Computed values

We ran HSE06 on erbium orthoniobate [I-4m2] and found that its net moment is 0.50 μB per atom.
When Eu<sub>10</sub>RuAu<sub>3</sub> [P6<sub>3</sub>/mmc] is calculated with PBE+U, the net moment is 5.30 μB per atom.